We ran HSE06 on r2SCAN geometries on an O atom (bonded to 1 In and 3 Zn at 1.96 to 2.15 Å) in amorphous InGaZnO4 of low density (4.75 g/cm³) (defect-free, quenched sample 6) (remark: such values missed their lab check; a learned potential made the glass) and found that its quadrupole coupling C_Q of ¹⁷O is -1.88 MHz.